Calculations on Y₂LiAsO₆ (#14) with DFT (r2SCAN) yield a formation energy of -2.87 eV per atom. With DFT (r2SCAN), we obtain for WNbC₂(101̄1) surface (#194) a work function of 3.69 eV. Calculations on RbNa9Pt14Cu5Au (C2/m) with DFT (r2SCAN) yield a shear modulus of 50 GPa and a Young's modulus of 129 GPa. Calculations on Zr₆C₅N (#12) with DFT (r2SCAN) yield a net magnetic moment of 0.00 μB per atom. Calculations on ScRbTe₂(110) surface (#140) with r2SCAN+rVV10 yield a surface energy of 0.26 J/m². With DFT (r2SCAN), we obtain for ErAgSn (P63mc) a volume of 23.2 Å³ per atom. With r2SCAN+rVV10, we obtain for ZnRb₂SiO₄(101) surface (#82) (remark: may be polar) a surface energy of 0.82 J/m². With hybrid DFT (HSE06), we obtain for SnMgAgKO₄ (#14) a calculated least direct gap of 2.98 eV. With DFT (r2SCAN), we obtain for U2Nb3Al2Si2 (Pnma) a volume of 18.9 Å³ per atom. Calculations on Hg₈GdP₁₅ (#1) with r2SCAN+rVV10 yield a density of 6.86 g/cm³, an energy above competing phases of 123 meV/atom and a cohesive energy of 2.68 eV/atom. Calculations on La₆GeTe₇ (#146) with r2SCAN+rVV10 yield a net magnetic moment of 0.00 μB per atom. Experiment gives SnO2 (phase not stated) a density of 6950 kg/m³ (tetragonal). Experiment gives SnO2 (tetragonal, P42/mnm) a cohesive energy of 4.77 eV per atom (atomization enthalpy at 298 K, thermochemical cycle). With DFT (r2SCAN), we obtain for pyrite-type tin(IV) oxide a density of 7.54 g/cm³, an energy above competing phases of 99 meV/atom and a cohesive energy of 4.75 eV/atom. With r2SCAN+rVV10, we obtain for SnSiF₆(011̄2) surface (#148) a surface energy of 0.25 J/m². Calculations on Ge4Se3S (R3m) with r2SCAN+rVV10 yield a shear modulus of 26 GPa and a Young's modulus of 64 GPa. With DFT (r2SCAN), we obtain for AlAg₂Te₃ (#9) a volume of 30.9 Å³ per atom. With DFT (r2SCAN), we obtain for NiCo₅GeSi (#11) a largest atomic moment of 1.88 μB, a magnetisation of 1.02 T, a size of the spin polarisation at Fermi level of 46 % and a lead of parallel spins over the best other order of 39 meV per magnetic atom.